LiErS2 (P63mc) was studied in DFT-r2SCAN, where its density equals 4.93 g cm⁻³ and its energy relative to competing phases equals 24 meV/atom.
Within r2SCAN+rVV10, MgGeP2 (Pna2_1) is found to have a computed energy gap of 1.67 eV. Experimentally, MgGeP2 (sphalerite, F-43m) has a band gap of 2.0 eV.
Na4AsI (P4/mmm) was studied in DFT-HSE06, where its computed energy gap equals 1.12 eV.
Within r2SCAN+rVV10, LiHCO3·H2O (Pc) is found to have a volume per atom of 8.2 Å^3/atom.
Y2Mn6O9 (P-31m) was studied in r2SCAN+U, where its E_f equals -2.46 eV per atom.
CrSiO4 (I4_1md) was studied in DFT-HSE06, where its bandgap calculated with the HSE06 hybrid functional equals 0.95 eV.
Within DFT-r2SCAN, Y4Pt7Ga6 (Im-3m) is found to have a bulk modulus B0 of 137 GPa.
Within DFT-HSE06, KNbS3 (Cmc21) is found to have an E_f of -1.19 eV per atom.
Within r2SCAN+rVV10 fit to orders, mean field, Cs2NiI4 (Cmcm) is found to have a mean-field Néel temperature T_N from energy mapping of 86 K.
MgPdCuIn (F-43m) was studied in DFT-r2SCAN, where its bulk modulus B0 equals 108 GPa.
Within DFT-r2SCAN, Li2ZnO2 (Cc) is found to have an E_f of -1.81 eV per atom.
SrZn2SbAs (P3m1) was studied in DFT-HSE06, where its computed energy gap equals 0.14 eV.
La7As8 (R-3) was studied in DFT-r2SCAN, where its magnetic moment per atom equals 0.00 μB/atom.
Rb2Na4Te3 (I4/mmm) was studied in DFT-HSE06, where its computed smallest direct band-gap energy Eg,dir equals 2.77 eV.
Sr4MnO5 (C2/m) was studied in r2SCAN+U, where its maximum local magnetic moment equals 3.82 μ_B, its Js equals 0.00 T and its energy gain of the FM state over the most stable alternative spin configuration equals -89 meV per magnetic atom.
Within PBEsol+DMFT at 600 K, paramagnetic, Mn3InO5 (R3m) (double counting: following, kelvin: 600) is found to have an Eg (DMFT, paramagnetic) of 0.9 eV, a largest long-time local moment (z component, paramagnetic DMFT) of 4.8 μ_B and a largest unscreened (instantaneous) local moment along one axis within DMFT of 4.84 μ_B.